DFT (PBEsol) gives ordered Ta0.25Nb0.75P (C2) a mean distance from Nb to its 6 nearest neighbours of 2.520 Å and a mean distance from Ta to its 6 nearest neighbours of 2.520 Å.